[HSE06 hybrid DFT] GeSiC2 (P-4m2), at 10 GPa: calculated minimum vertical band gap = 2.678 eV
[mBEEF] Al₂Ga₂N₅Sc (R3m): calculated minimum vertical band gap = 3.032 eV
[WC] Sb2SeSTe (Cc): calculated minimum vertical band gap = 0.973 eV
[HSE06 hybrid DFT] BaO (F-43m): calculated minimum vertical band gap = 4.768 eV; vs experiment: BaO (NaCl type, Fm-3m): smallest direct gap = 3.98 eV (single crystal, 2 K, direct gap at X point)
[GW (G0W0@HSE06)] AgGa₂PSe₂ (I4̄m2): calculated minimum vertical band gap = 1.614 eV
[GW (G0W0@r²SCAN)] HfSSe (P3m1): calculated minimum vertical band gap = 2.086 eV
[evGW0@r²SCAN] KLa2NbO6 (C2/m): calculated minimum vertical band gap = 5.897 eV
[HSE06 hybrid DFT] BeNaP (P6̄m2): calculated minimum vertical band gap = 2.382 eV
[DFT-LDA] Li₂Na₂O₄Ti (C2/m), at the lattice parameters of Na₂Li₂HfO₄: calculated minimum vertical band gap = 2.705 eV
[DD-RSH-CAM] Cd₂HgMgS₄ (Pm), +1.2% [001] uniaxial strain: calculated minimum vertical band gap = 2.659 eV
[BLYP] LiCuGa2Se4 (I-42m), -0.5% uniaxial strain along [100]: calculated minimum vertical band gap = 0.583 eV
[HSE12] ordered Cd₀.₂₅Hg₀.₇₅S (P4̄3m): calculated minimum vertical band gap = 1.114 eV